First-principles data

Pd₃NiSe₄ [P4₂/m, No. 84] by HSE06 hybrid DFT (remark: doubtful: the average over energy may be far from the value at the Fermi level itself, and can even change the other way) -> density of states within about 0.4 eV of the Fermi level 0.049 states/eV per atom
Mg2PtGaO6 [R3], neutral O vacancy (site 1 of 2), 40-atom cell by vdW-DF3-opt2 -> density of states within about 0.4 eV of the Fermi level 0.397 states/eV per atom
AgZn₂GaSe₄ [Fmm2, No. 42] by HSE06 hybrid DFT -> calculated band gap 1.80 eV
LaNiBi(1 1 0) surface [F4̄3m, No. 216], 4.7 Å thin film by DFT (PBEsol) -> ionization potential 3.28 eV
HfTaTeSSe₂ [C2/m, No. 12] by DFT-LDA -> density of states within about 0.4 eV of the Fermi level 0.417 states/eV per atom
Cs₂ZrCl₄Br₂ [C2/m, No. 12], neutral Cs monovacancy, supercell size: 36 atoms, reference: pure elements by vdW-DF-C09 (remark: doubtful: it includes the strain energy of another functional's geometry) -> defect formation energy 6.09 eV
In₃S₄ [I4₁/amd, No. 141], In-site Ti (4-fold site), 1/12 substitution by DFT (PBEsol) -> substitution energy -1.33 eV
ordered Ga₀.₂Al₀.₈P₀.₈As₀.₂(1 0 0) surface [Imm2, No. 44], 7.8 Å thin film by r2SCAN meta-GGA -> surface energy 0.98 J/m²
HgZn2SSe2 [I-4m2], neutral Hg-on-Se antisite, 30-atom cell by HSE06 hybrid DFT -> calculated widest gap near the Fermi level 0.969 eV, calculated gap between filled and empty levels 0.969 eV
SrLaCu₂Sb₂ [P3̄m1, No. 164] by MACE-MPA-0 (machine-learned potential) (remark: without LO-TO splitting) -> top optical phonon 169 cm⁻¹
CsCaMnCl6 [C2], I substituting for Cl (site 1 of 3), 1 in 18 by GW (G₀W₀@r²SCAN) (remark: doubtful) -> calculated widest gap near the Fermi level 2.946 eV
Sr₄RhAg₂, film with its surfaces parallel to the (110) planes, thickness: approx. 13 Å, indexing: ordered cell, substitution: Na for outermost Sr by DFT (PBEsol) -> work function 2.77 eV